- TiBi (space group P63/mmc): r2SCAN with spin–orbit coupling orbital moments (spins along a, Ti) -0.070 μB, orbital moments (spins along [120], Ti) -0.040 μB
- TiMnRuRh (space group F-43m): r2SCAN with spin–orbit coupling orbital moments (spins along [110], Ru) 0.002 μB, orbital moments (spins along [110], Rh) 0.012 μB